Relaxed structures from a DFT study of Lu on Mo's site in free-standing monolayer 2H-MoS2

They can include metastable forms and reference structures, such as a clean host or a free molecule. Learned potentials proposed many of the starting structures, and made any amorphous part.

A slab (LuMo35S72, net moment 3 μB), relaxed in HSE06:
108
Lattice="18.902 0 0 -9.451 16.3696 0 0 0 19" pbc="T T F"
S 0.001 2.022 7.906
S -1.591 4.63 7.94
S 1.593 4.629 7.941
S -3.155 7.296 7.949
S 0.001 7.309 7.947
S 3.156 7.295 7.949
S -4.71 9.989 7.949
S -1.569 10.006 7.947
S 1.57 10.006 7.947
S 4.711 9.988 7.948
S -6.237 12.676 7.941
S -3.121 12.714 7.947
S 0 12.725 7.947
S 3.121 12.714 7.947
S 6.238 12.675 7.94
S -7.699 15.358 7.907
S -4.645 15.433 7.941
S 4.646 15.433 7.94
S 7.7 15.357 7.905
S -1.555 15.454 7.948
S 1.555 15.454 7.948
S 3.142 1.813 7.979
S 6.309 1.823 7.953
S 9.451 1.822 7.951
S 12.594 1.822 7.952
S 15.762 1.813 7.978
S 7.879 4.548 7.953
S 11.024 4.549 7.953
S 4.733 4.551 7.953
S 14.17 4.552 7.952
S 6.304 7.273 7.952
S 9.452 7.272 7.953
S 12.599 7.274 7.952
S 7.876 9.994 7.953
S 11.027 9.995 7.953
S 9.452 12.742 7.978
Lu 0 0 9.5
Mo 9.451 0 9.501
Mo 4.734 2.733 9.502
Mo 7.881 2.73 9.501
Mo 11.023 2.73 9.5
Mo 14.169 2.733 9.5
Mo -1.588 2.855 9.5
Mo 1.589 2.855 9.501
Mo -3.165 5.491 9.501
Mo 0.001 5.509 9.501
Mo 3.166 5.49 9.501
Mo 6.305 5.458 9.501
Mo 9.452 5.456 9.501
Mo 12.598 5.459 9.501
Mo -4.725 8.184 9.501
Mo -1.576 8.201 9.501
Mo 1.577 8.201 9.501
Mo 4.727 8.184 9.501
Mo 7.876 8.18 9.501
Mo 11.027 8.18 9.501
Mo -6.278 10.883 9.501
Mo -3.136 10.903 9.501
Mo 0.001 10.913 9.501
Mo 3.138 10.903 9.501
Mo 6.279 10.882 9.501
Mo 9.451 10.903 9.501
Mo -7.773 13.566 9.501
Mo -4.68 13.615 9.501
Mo -1.56 13.634 9.501
Mo 1.561 13.634 9.5
Mo 4.681 13.615 9.5
Mo 7.773 13.566 9.5
Mo -6.183 16.318 9.501
Mo 6.185 16.317 9.5
Mo -3.113 16.365 9.501
Mo 3.113 16.365 9.5
S 3.142 1.813 11.024
S 6.309 1.823 11.05
S 12.594 1.822 11.048
S 15.762 1.813 11.022
S 7.879 4.548 11.049
S 11.024 4.548 11.049
S 4.733 4.551 11.05
S 14.17 4.551 11.049
S 9.452 7.272 11.049
S 7.876 9.995 11.049
S 11.027 9.995 11.049
S 9.451 12.742 11.023
S 9.452 1.822 11.05
S 0 2.021 11.095
S -1.591 4.629 11.061
S 1.592 4.629 11.062
S -3.155 7.295 11.054
S 0.001 7.309 11.055
S 3.156 7.295 11.054
S 6.304 7.273 11.051
S 12.599 7.273 11.05
S -4.71 9.989 11.054
S -1.569 10.007 11.055
S 1.57 10.007 11.055
S 4.711 9.989 11.054
S -6.237 12.676 11.062
S -3.12 12.714 11.055
S 0.001 12.725 11.054
S 3.122 12.715 11.054
S 6.238 12.676 11.061
S -7.7 15.359 11.094
S -4.645 15.433 11.062
S 4.646 15.433 11.06
S 7.7 15.358 11.094
S -1.554 15.454 11.053
S 1.555 15.454 11.053

A slab (LuMo35S72, net moment 1 μB), relaxed in HSE06:
108
Lattice="18.902 0 0 -9.451 16.3696 0 0 0 19" pbc="T T F"
S 9.449 1.823 7.95
S 0 2.024 7.918
S 11.021 4.549 7.95
S -1.596 4.629 7.945
S 1.592 4.633 7.941
S -3.157 7.297 7.945
S -0.001 7.31 7.944
S 3.155 7.297 7.946
S 12.597 7.274 7.95
S -4.71 9.987 7.946
S -1.57 10.006 7.945
S 1.569 10.007 7.945
S 4.708 9.988 7.946
S -6.232 12.67 7.94
S -3.119 12.713 7.945
S 0 12.725 7.945
S 3.119 12.715 7.944
S 6.234 12.673 7.941
S -7.685 15.35 7.913
S -4.638 15.431 7.94
S 4.643 15.436 7.945
S 7.698 15.356 7.918
S -1.553 15.454 7.946
S 1.553 15.454 7.945
S 3.14 1.807 7.978
S 6.306 1.824 7.952
S 12.59 1.823 7.951
S 15.754 1.817 7.972
S 7.877 4.549 7.951
S 4.731 4.552 7.951
S 14.166 4.553 7.951
S 6.302 7.274 7.951
S 9.45 7.272 7.951
S 7.873 9.995 7.951
S 11.024 9.995 7.952
S 9.455 12.745 7.978
Mo 9.45 0 9.499
Mo 4.729 2.734 9.5
Mo 7.879 2.731 9.499
Mo 11.02 2.732 9.499
Mo 14.167 2.733 9.499
Mo -1.595 2.842 9.499
Mo 1.58 2.853 9.5
Mo -3.17 5.495 9.499
Mo -0.001 5.513 9.499
Mo 3.167 5.493 9.499
Mo 6.303 5.458 9.499
Mo 9.449 5.457 9.499
Mo 12.594 5.459 9.499
Mo -4.726 8.184 9.499
Mo -1.577 8.201 9.499
Mo 1.575 8.201 9.499
Mo 4.724 8.185 9.499
Mo 7.875 8.18 9.499
Mo 11.025 8.18 9.499
Mo -6.276 10.879 9.499
Mo -3.136 10.902 9.499
Mo 0 10.913 9.499
Mo 3.135 10.904 9.499
Mo 6.277 10.879 9.499
Mo 9.447 10.906 9.499
Mo -7.768 13.558 9.5
Mo -4.676 13.612 9.499
Mo -1.559 13.633 9.499
Mo 1.56 13.634 9.499
Mo 4.676 13.613 9.499
Mo 7.77 13.574 9.5
Mo -6.175 16.316 9.5
Mo 6.192 16.328 9.499
Lu -9.438 16.362 9.501
Mo -3.109 16.365 9.499
Mo 3.107 16.367 9.499
S 3.141 1.807 11.022
S 6.307 1.824 11.047
S 9.45 1.823 11.048
S 12.59 1.823 11.047
S 15.753 1.817 11.026
S 7.877 4.549 11.048
S 11.021 4.549 11.048
S 4.731 4.552 11.048
S 14.166 4.553 11.047
S 6.302 7.274 11.048
S 9.45 7.272 11.047
S 12.597 7.274 11.048
S 7.873 9.995 11.048
S 11.024 9.995 11.046
S 9.455 12.745 11.022
S -0.001 2.025 11.082
S -1.597 4.63 11.053
S 1.592 4.634 11.058
S -3.157 7.297 11.052
S -0.001 7.31 11.054
S 3.154 7.297 11.052
S -4.709 9.986 11.052
S -1.57 10.006 11.053
S 1.569 10.007 11.053
S 4.708 9.988 11.052
S -6.232 12.67 11.059
S -3.118 12.713 11.053
S 0 12.725 11.053
S 3.119 12.715 11.054
S 6.233 12.673 11.057
S -7.684 15.349 11.087
S -4.637 15.431 11.06
S 4.643 15.437 11.053
S 7.697 15.356 11.082
S -1.553 15.454 11.052
S 1.553 15.454 11.052

A slab (LuMo35S72, charge -1), relaxed in r2SCAN+rVV10:
108
Lattice="19.0338 0 0 -9.5169 16.4837 0 0 0 19" pbc="T T F"
S 6.353 1.833 7.935
S 9.522 1.833 7.938
S 12.688 1.832 7.946
S -0.001 2.026 7.922
S 4.765 4.583 7.933
S 7.937 4.58 7.934
S 11.105 4.579 7.939
S 14.273 4.58 7.942
S -1.605 4.659 7.936
S 1.606 4.659 7.931
S -3.175 7.349 7.931
S 6.349 7.328 7.934
S 9.52 7.325 7.937
S 12.69 7.325 7.938
S 0.001 7.363 7.927
S 3.178 7.351 7.927
S -4.739 10.06 7.931
S -1.578 10.078 7.931
S 1.583 10.08 7.932
S 4.743 10.063 7.934
S 7.931 10.071 7.942
S 11.105 10.069 7.941
S -6.284 12.765 7.936
S -3.14 12.804 7.93
S 0.004 12.815 7.934
S 3.145 12.806 7.937
S 6.286 12.767 7.944
S -7.762 15.47 7.922
S -4.678 15.544 7.933
S 4.682 15.544 7.946
S 7.762 15.47 7.93
S -1.561 15.56 7.932
S 1.569 15.56 7.938
S 3.164 1.825 7.954
S 15.873 1.824 7.966
S 9.517 12.833 7.963
Lu 0.002 0.001 9.5
Mo 4.762 2.749 9.488
Mo 7.936 2.75 9.49
Mo 11.103 2.75 9.496
Mo 14.277 2.748 9.5
Mo -1.595 2.852 9.498
Mo 1.6 2.851 9.491
Mo -3.187 5.536 9.495
Mo 3.191 5.536 9.487
Mo 6.35 5.496 9.488
Mo 9.519 5.495 9.491
Mo 12.688 5.496 9.495
Mo 0.002 5.554 9.491
Mo -4.754 8.244 9.493
Mo 4.758 8.244 9.491
Mo 7.934 8.239 9.492
Mo 11.105 8.239 9.493
Mo -1.584 8.26 9.492
Mo 1.588 8.26 9.49
Mo -6.316 10.955 9.494
Mo -3.155 10.981 9.493
Mo 0.002 10.99 9.494
Mo 3.159 10.981 9.497
Mo 6.32 10.955 9.498
Mo 9.519 10.988 9.497
Mo -7.846 13.676 9.497
Mo -4.706 13.708 9.493
Mo -1.569 13.728 9.494
Mo 1.573 13.728 9.499
Mo 4.709 13.708 9.503
Mo 7.85 13.675 9.503
Mo -6.248 16.443 9.492
Mo 6.251 16.441 9.505
Mo -3.127 16.478 9.491
Mo 0.002 16.481 9.496
Mo 3.131 16.478 9.502
S 3.167 1.828 11.027
S 6.351 1.835 11.044
S 9.517 1.835 11.05
S 15.875 1.829 11.037
S 4.765 4.584 11.042
S 7.933 4.58 11.045
S 11.102 4.582 11.05
S 1.609 4.661 11.047
S 6.348 7.324 11.046
S 9.518 7.324 11.048
S 12.69 7.326 11.049
S 11.107 10.067 11.049
S 9.521 12.83 11.036
S 12.684 1.836 11.055
S 0.005 2.031 11.07
S 14.273 4.585 11.051
S -1.601 4.663 11.053
S 3.178 7.348 11.051
S -3.173 7.35 11.054
S 0.003 7.362 11.054
S -4.738 10.059 11.055
S -1.578 10.077 11.054
S 1.581 10.075 11.055
S 4.742 10.056 11.057
S 7.932 10.065 11.051
S -6.281 12.765 11.053
S -3.14 12.803 11.056
S 0 12.813 11.057
S 3.142 12.801 11.063
S 6.286 12.762 11.06
S -7.757 15.472 11.071
S -4.677 15.546 11.05
S 4.68 15.544 11.063
S 7.765 15.471 11.078
S -1.565 15.561 11.055
S 1.564 15.56 11.061

A slab (LuMo35S72, charge -1, net moment 2 μB), relaxed in r2SCAN+rVV10:
108
Lattice="19.0338 0 0 -9.5169 16.4837 0 0 0 19" pbc="T T F"
S 6.348 1.829 7.944
S 9.517 1.829 7.944
S 12.686 1.829 7.944
S 0 2.017 7.905
S 4.761 4.577 7.946
S 7.932 4.576 7.945
S 11.103 4.576 7.945
S 14.273 4.577 7.946
S -1.6 4.658 7.932
S 1.6 4.658 7.932
S -3.177 7.346 7.94
S 3.177 7.347 7.939
S 6.346 7.322 7.944
S 9.517 7.32 7.944
S 12.688 7.322 7.944
S 0 7.36 7.938
S -4.745 10.062 7.939
S -1.581 10.077 7.939
S 1.582 10.077 7.939
S 4.745 10.062 7.938
S 7.928 10.063 7.946
S 11.106 10.062 7.946
S -6.307 12.776 7.943
S -3.149 12.803 7.938
S 0 12.812 7.939
S 3.149 12.803 7.938
S 6.307 12.776 7.944
S -7.777 15.486 7.904
S -4.687 15.538 7.936
S 4.688 15.539 7.937
S 7.777 15.486 7.904
S -1.568 15.558 7.94
S 1.569 15.558 7.94
S 3.154 1.821 7.97
S 15.88 1.821 7.97
S 9.517 12.811 7.953
Lu 0 -0.001 9.5
Mo 4.76 2.743 9.5
Mo 7.932 2.745 9.5
Mo 11.102 2.744 9.5
Mo 14.273 2.743 9.5
Mo -1.598 2.869 9.5
Mo 1.597 2.869 9.5
Mo -3.184 5.529 9.5
Mo 0 5.546 9.5
Mo 3.184 5.529 9.5
Mo 6.345 5.493 9.5
Mo 9.517 5.491 9.5
Mo 12.688 5.493 9.5
Mo -4.757 8.243 9.5
Mo 4.758 8.243 9.5
Mo 7.931 8.233 9.5
Mo 11.103 8.233 9.5
Mo -1.587 8.258 9.5
Mo 1.587 8.258 9.5
Mo -6.322 10.96 9.5
Mo -3.161 10.98 9.5
Mo 0 10.988 9.5
Mo 3.161 10.98 9.5
Mo 6.322 10.96 9.5
Mo 9.517 10.978 9.5
Mo -7.888 13.673 9.5
Mo -4.718 13.71 9.5
Mo -1.574 13.725 9.5
Mo 1.574 13.725 9.5
Mo 4.718 13.71 9.5
Mo 7.888 13.674 9.5
Mo -6.254 16.421 9.5
Mo 6.254 16.421 9.5
Mo -3.138 16.476 9.5
Mo 0 16.478 9.5
Mo 3.138 16.476 9.5
S 3.154 1.821 11.029
S 15.88 1.822 11.03
S 9.517 12.81 11.047
S 6.348 1.829 11.056
S 9.517 1.83 11.056
S 12.686 1.829 11.056
S 0 2.018 11.095
S 4.761 4.577 11.054
S 7.931 4.576 11.055
S 11.102 4.576 11.055
S 14.273 4.577 11.054
S -1.6 4.658 11.068
S 1.601 4.658 11.068
S -3.177 7.346 11.06
S 3.177 7.346 11.06
S 6.345 7.322 11.055
S 9.517 7.32 11.056
S 12.688 7.322 11.056
S 0 7.36 11.061
S -4.745 10.062 11.061
S -1.581 10.077 11.061
S 1.582 10.077 11.061
S 4.745 10.062 11.061
S 7.928 10.062 11.054
S 11.106 10.062 11.054
S -6.306 12.776 11.056
S -3.149 12.803 11.062
S 0 12.812 11.061
S 3.149 12.803 11.062
S 6.307 12.776 11.056
S -7.777 15.486 11.096
S -4.687 15.538 11.064
S 4.688 15.538 11.064
S 7.777 15.486 11.096
S -1.569 15.558 11.06
S 1.569 15.558 11.06

A slab (LuMo35S72, charge -1, net moment 2 μB), relaxed in HSE06:
108
Lattice="18.902 0 0 -9.451 16.3696 0 0 0 19" pbc="T T F"
S 0 2.026 7.909
S -1.59 4.635 7.939
S 1.59 4.636 7.939
S -3.155 7.3 7.948
S 0 7.315 7.946
S 3.156 7.3 7.948
S -4.712 9.994 7.946
S -1.57 10.01 7.947
S 1.571 10.01 7.947
S 4.712 9.994 7.946
S -3.127 12.716 7.946
S 0 12.726 7.947
S 3.127 12.716 7.946
S -7.705 15.373 7.905
S -4.648 15.43 7.943
S 4.649 15.43 7.943
S 7.706 15.373 7.905
S -1.556 15.452 7.948
S 1.556 15.452 7.948
S 3.132 1.809 7.982
S 6.305 1.82 7.952
S 9.451 1.82 7.952
S 12.597 1.82 7.952
S 15.769 1.809 7.982
S 4.728 4.549 7.954
S 7.877 4.547 7.953
S 11.025 4.547 7.953
S 14.174 4.549 7.954
S 6.301 7.273 7.952
S 9.451 7.271 7.952
S 12.601 7.273 7.952
S 7.872 9.993 7.954
S 11.03 9.993 7.954
S -6.263 12.688 7.951
S 6.263 12.688 7.951
S 9.451 12.719 7.962
Mo 4.729 2.728 9.5
Mo 7.878 2.728 9.5
Mo 11.024 2.728 9.5
Mo 14.172 2.728 9.5
Mo -1.588 2.862 9.5
Mo 1.587 2.863 9.5
Mo -3.163 5.496 9.5
Mo 0 5.517 9.5
Mo 3.163 5.496 9.5
Mo 6.302 5.457 9.5
Mo 9.451 5.455 9.5
Mo 12.6 5.457 9.5
Mo -4.725 8.189 9.5
Mo -1.576 8.205 9.5
Mo 1.576 8.205 9.5
Mo 4.725 8.189 9.5
Mo 7.876 8.177 9.5
Mo 11.026 8.177 9.5
Mo -6.276 10.885 9.5
Mo -3.139 10.906 9.5
Mo 0 10.915 9.5
Mo 3.139 10.906 9.5
Mo 6.277 10.885 9.5
Mo 9.451 10.9 9.5
Mo -7.835 13.572 9.5
Mo -4.683 13.616 9.5
Mo -1.562 13.632 9.5
Mo 1.563 13.632 9.5
Mo 4.684 13.616 9.5
Mo 7.835 13.572 9.5
Mo -6.199 16.304 9.5
Mo 6.2 16.305 9.5
Lu -9.45 16.366 9.5
Mo -3.113 16.363 9.5
Mo 0 16.367 9.5
Mo 3.113 16.364 9.5
S 3.132 1.809 11.018
S 6.305 1.82 11.048
S 9.451 1.82 11.048
S 12.597 1.82 11.048
S 15.769 1.809 11.018
S 4.728 4.549 11.046
S 7.877 4.547 11.047
S 11.025 4.547 11.047
S 14.174 4.549 11.046
S 6.301 7.273 11.048
S 9.451 7.271 11.048
S 12.601 7.273 11.048
S 7.872 9.993 11.046
S 11.031 9.993 11.046
S -6.262 12.688 11.049
S 6.263 12.688 11.049
S 9.451 12.719 11.038
S 0 2.026 11.091
S -1.59 4.635 11.061
S 1.59 4.636 11.061
S -3.155 7.3 11.052
S 0 7.315 11.054
S 3.156 7.3 11.052
S -4.712 9.994 11.054
S -1.57 10.01 11.053
S 1.571 10.01 11.053
S 4.712 9.994 11.054
S -3.127 12.715 11.054
S 0 12.726 11.053
S 3.127 12.716 11.054
S -7.705 15.373 11.095
S -4.648 15.43 11.057
S 4.649 15.43 11.057
S 7.706 15.373 11.094
S -1.556 15.452 11.052
S 1.556 15.452 11.052

A slab (LuMo35S72, charge -1), relaxed in HSE06:
108
Lattice="18.902 0 0 -9.451 16.3696 0 0 0 19" pbc="T T F"
S 0 2.03 7.921
S -1.593 4.636 7.944
S 1.593 4.636 7.944
S -3.155 7.301 7.946
S 0 7.315 7.944
S 3.155 7.301 7.946
S -4.709 9.992 7.945
S -1.569 10.009 7.946
S 1.57 10.009 7.946
S 4.709 9.991 7.945
S -6.25 12.68 7.95
S -3.122 12.714 7.945
S 0 12.726 7.946
S 3.123 12.715 7.944
S 6.25 12.679 7.949
S -7.694 15.362 7.917
S -4.643 15.432 7.946
S 4.643 15.432 7.946
S 7.695 15.362 7.918
S -1.554 15.452 7.946
S 1.554 15.452 7.946
S 3.138 1.81 7.978
S 6.306 1.821 7.953
S 9.451 1.821 7.952
S 12.596 1.821 7.952
S 15.764 1.81 7.977
S 7.877 4.548 7.952
S 11.024 4.548 7.952
S 4.729 4.551 7.953
S 14.173 4.551 7.953
S 6.302 7.274 7.952
S 9.451 7.272 7.951
S 12.6 7.274 7.952
S 7.873 9.995 7.954
S 11.029 9.995 7.954
S 9.451 12.73 7.967
Mo 4.729 2.729 9.5
Mo 7.878 2.73 9.5
Mo 11.023 2.73 9.499
Mo 14.173 2.73 9.499
Mo -1.587 2.85 9.5
Mo 1.586 2.851 9.5
Mo -3.166 5.499 9.499
Mo 0 5.52 9.5
Mo 3.166 5.499 9.5
Mo 6.303 5.458 9.5
Mo 9.451 5.456 9.499
Mo 12.599 5.458 9.499
Mo -4.724 8.188 9.499
Mo -1.576 8.205 9.499
Mo 1.576 8.205 9.499
Mo 4.724 8.188 9.5
Mo 7.876 8.179 9.5
Mo 11.026 8.179 9.499
Mo -6.273 10.881 9.5
Mo -3.136 10.905 9.499
Mo 0 10.915 9.499
Mo 3.137 10.905 9.499
Mo 6.274 10.881 9.499
Mo 9.451 10.905 9.5
Mo -7.812 13.572 9.5
Mo -4.677 13.613 9.5
Mo -1.561 13.632 9.499
Mo 1.561 13.633 9.499
Mo 4.678 13.613 9.499
Mo 7.812 13.573 9.5
Mo -6.197 16.314 9.5
Mo 6.198 16.315 9.499
Mo -3.108 16.364 9.5
Mo 0 16.367 9.499
Mo 3.108 16.364 9.499
Lu 9.451 16.363 9.5
S 3.138 1.81 11.022
S 6.306 1.821 11.047
S 9.451 1.821 11.047
S 12.596 1.821 11.046
S 15.763 1.81 11.022
S 7.877 4.548 11.047
S 11.025 4.548 11.047
S 4.729 4.551 11.046
S 14.173 4.551 11.046
S 6.302 7.274 11.047
S 9.451 7.272 11.047
S 12.6 7.274 11.047
S 7.873 9.995 11.046
S 11.029 9.995 11.045
S -6.25 12.679 11.05
S 6.25 12.679 11.05
S 9.451 12.729 11.033
S 0 2.03 11.078
S -1.593 4.636 11.055
S 1.593 4.636 11.055
S -3.155 7.301 11.053
S 0 7.315 11.054
S 3.155 7.301 11.053
S -4.709 9.991 11.053
S -1.569 10.009 11.053
S 1.569 10.009 11.053
S 4.709 9.992 11.053
S -3.122 12.714 11.054
S 0 12.726 11.053
S 3.123 12.715 11.054
S -7.694 15.362 11.083
S -4.643 15.432 11.054
S 4.643 15.432 11.053
S 7.695 15.362 11.082
S -1.554 15.452 11.052
S 1.554 15.452 11.052

A slab (LuMo35S72, charge -2, net moment 1 μB), relaxed in r2SCAN+rVV10:
108
Lattice="19.0338 0 0 -9.5169 16.4837 0 0 0 19" pbc="T T F"
S 6.349 1.83 7.946
S 9.519 1.831 7.945
S 12.688 1.831 7.946
S 0.001 2.008 7.907
S -1.598 4.646 7.939
S 1.601 4.645 7.94
S 4.76 4.582 7.946
S 7.932 4.579 7.945
S 11.104 4.579 7.945
S 14.277 4.582 7.946
S -3.171 7.347 7.939
S 3.174 7.346 7.939
S 6.345 7.327 7.945
S 9.518 7.326 7.945
S 12.691 7.327 7.945
S 0.002 7.356 7.938
S -4.74 10.063 7.939
S -1.578 10.077 7.938
S 1.581 10.077 7.938
S 4.743 10.063 7.939
S 7.93 10.072 7.946
S 11.107 10.072 7.946
S -6.292 12.777 7.94
S -3.145 12.806 7.938
S 0.002 12.814 7.938
S 3.148 12.806 7.938
S 6.296 12.776 7.939
S -7.776 15.48 7.907
S -4.693 15.547 7.94
S 4.695 15.546 7.939
S 7.78 15.48 7.907
S -1.567 15.559 7.939
S 1.57 15.559 7.939
S 3.165 1.826 7.963
S 15.874 1.826 7.964
S 9.519 12.832 7.963
Lu 0.003 0 9.5
Mo 4.76 2.748 9.5
Mo 7.934 2.747 9.5
Mo 11.103 2.747 9.499
Mo 14.277 2.748 9.5
Mo -1.597 2.84 9.5
Mo 1.602 2.838 9.5
Mo -3.18 5.532 9.5
Mo 0.001 5.546 9.5
Mo 3.182 5.532 9.5
Mo 6.347 5.496 9.5
Mo 9.518 5.495 9.499
Mo 12.69 5.496 9.499
Mo -4.752 8.245 9.499
Mo 4.755 8.245 9.499
Mo 7.931 8.241 9.499
Mo 11.106 8.241 9.499
Mo -1.583 8.259 9.499
Mo 1.586 8.259 9.499
Mo -6.315 10.964 9.5
Mo -3.155 10.982 9.499
Mo 0.002 10.989 9.499
Mo 3.159 10.982 9.499
Mo 6.319 10.964 9.499
Mo 9.519 10.989 9.5
Mo -7.857 13.68 9.5
Mo -4.713 13.711 9.5
Mo -1.57 13.727 9.499
Mo 1.574 13.727 9.499
Mo 4.716 13.711 9.5
Mo 7.861 13.68 9.5
Mo 6.26 16.449 9.5
Mo -6.257 16.45 9.5
Mo -3.134 16.473 9.5
Mo 0.002 16.478 9.499
Mo 3.137 16.474 9.5
S 3.165 1.826 11.037
S 15.874 1.826 11.035
S 9.519 12.832 11.036
S 6.349 1.83 11.053
S 9.519 1.831 11.054
S 12.688 1.831 11.053
S 0.002 2.008 11.092
S -1.598 4.647 11.06
S 1.601 4.645 11.06
S 4.76 4.582 11.053
S 7.932 4.579 11.054
S 11.104 4.579 11.054
S 14.276 4.582 11.053
S -3.171 7.347 11.06
S 3.174 7.347 11.06
S 6.346 7.327 11.054
S 9.518 7.326 11.054
S 12.691 7.327 11.054
S 0.002 7.357 11.061
S -4.74 10.063 11.06
S -1.578 10.077 11.06
S 1.581 10.077 11.06
S 4.743 10.063 11.06
S 7.93 10.072 11.053
S 11.107 10.072 11.053
S -6.292 12.776 11.06
S -3.144 12.806 11.061
S 0.002 12.814 11.06
S 3.148 12.806 11.061
S 6.296 12.776 11.06
S -7.776 15.48 11.093
S -4.692 15.547 11.06
S 4.695 15.546 11.06
S 7.779 15.48 11.092
S -1.567 15.559 11.06
S 1.57 15.559 11.06

A slab (LuMo35S72, charge -2, net moment 1 μB), relaxed in HSE06:
108
Lattice="18.902 0 0 -9.451 16.3696 0 0 0 19" pbc="T T F"
S 0 2.014 7.912
S -1.59 4.62 7.948
S 1.591 4.618 7.948
S -3.151 7.297 7.948
S 0 7.307 7.946
S 3.151 7.297 7.947
S -4.708 9.992 7.948
S -1.568 10.007 7.947
S 1.569 10.007 7.947
S 4.708 9.992 7.948
S -6.247 12.684 7.948
S -3.124 12.716 7.947
S 0 12.724 7.947
S 3.123 12.716 7.946
S 6.247 12.683 7.948
S -7.707 15.363 7.908
S -4.657 15.438 7.948
S 4.655 15.436 7.948
S 7.706 15.362 7.912
S -1.556 15.45 7.947
S 1.556 15.45 7.948
S 3.144 1.814 7.974
S 6.306 1.818 7.955
S 9.452 1.818 7.954
S 12.598 1.818 7.955
S 15.763 1.812 7.975
S 7.877 4.547 7.954
S 11.026 4.547 7.954
S 4.727 4.552 7.955
S 14.176 4.551 7.955
S 6.3 7.275 7.954
S 9.451 7.274 7.954
S 12.602 7.275 7.954
S 7.872 10 7.955
S 11.029 10 7.955
S 9.452 12.741 7.974
Mo 4.729 2.73 9.5
Mo 7.879 2.729 9.5
Mo 11.024 2.729 9.5
Mo 14.175 2.729 9.5
Mo -1.588 2.828 9.5
Mo 1.593 2.825 9.5
Mo -3.161 5.496 9.5
Mo 0.001 5.51 9.5
Mo 3.161 5.496 9.5
Mo 6.303 5.458 9.5
Mo 9.451 5.456 9.5
Mo 12.6 5.458 9.5
Mo -4.721 8.188 9.5
Mo -1.574 8.202 9.5
Mo 1.574 8.202 9.5
Mo 4.72 8.188 9.5
Mo 7.875 8.182 9.5
Mo 11.027 8.182 9.5
Mo -6.272 10.885 9.5
Mo -3.135 10.905 9.5
Mo 0 10.913 9.5
Mo 3.135 10.905 9.5
Mo 6.272 10.884 9.5
Mo 9.451 10.909 9.5
Mo -7.801 13.577 9.5
Mo -4.68 13.615 9.5
Mo -1.561 13.632 9.5
Mo 1.561 13.631 9.5
Mo 4.679 13.614 9.5
Mo 7.801 13.578 9.5
Mo -6.208 16.338 9.5
Mo 6.207 16.33 9.5
Lu -9.446 16.367 9.5
Mo -3.111 16.359 9.5
Mo 0 16.364 9.5
Mo 3.111 16.359 9.5
S 3.144 1.814 11.027
S 6.306 1.818 11.045
S 9.452 1.818 11.046
S 12.598 1.818 11.045
S 15.763 1.812 11.025
S 7.877 4.547 11.046
S 11.026 4.547 11.046
S 4.727 4.552 11.045
S 14.176 4.551 11.046
S 6.3 7.275 11.046
S 9.451 7.274 11.046
S 12.602 7.275 11.047
S 7.872 10 11.045
S 11.029 10 11.045
S 9.452 12.741 11.027
S 0 2.014 11.088
S -1.59 4.62 11.053
S 1.591 4.617 11.052
S -3.151 7.297 11.053
S 0 7.307 11.054
S 3.151 7.296 11.053
S -4.708 9.992 11.053
S -1.568 10.007 11.053
S 1.569 10.007 11.053
S 4.707 9.992 11.053
S -6.247 12.684 11.053
S -3.123 12.716 11.054
S 0 12.724 11.053
S 3.123 12.716 11.054
S 6.247 12.683 11.053
S -7.707 15.363 11.092
S -4.658 15.438 11.052
S 4.655 15.436 11.053
S 7.706 15.363 11.088
S -1.556 15.45 11.053
S 1.556 15.45 11.053
